{"formula": "single-layer NbOBr2 with the NbOI2-type structure", "case": "at +2% biaxial strain, in a form with no polar shift, on the polar form's lattice", "xc": "DFT-r2SCAN", "remark": "not checked against measurements", "energy referenced to the polar configuration [meV per 8-atom cell]": 182.80}
{"formula": "CH3CHCH2* dissociation to CH2CHCH2* + H* at the (111) surface of rhodium", "xc": "rev-vdW-DF2", "remark": "not checked against measurements", "ΔEr (each adsorbed species calculated separately) [eV]": -0.39}
{"formula": "gaseous Ga(O)H⁺", "case": "doublet, cation of: hydridooxogallium", "xc": "ωB97X-D3(BJ)", "Hirshfeld partial charge on gallium [e]": 1.05, "Hirshfeld partial charge on oxygen [e]": -0.10, "Hirshfeld partial charge on hydrogen [e]": 0.05, "Hirshfeld spin on Ga": 0.06, "Hirshfeld spin on O": 0.95, "Hirshfeld spin on H": -0.01}
{"formula": "gaseous RuF6", "case": "name: ruthenium hexafluoride", "xc": "B2GP-PLYP-D3(BJ)//ωB97X-D3(BJ)", "remark": "not checked against measurements", "electron affinity (vertical) [eV]": 6.12, "adiabatic electron affinity (AEA) [eV]": 6.50, "anion vertical detachment energy [eV]": 6.54}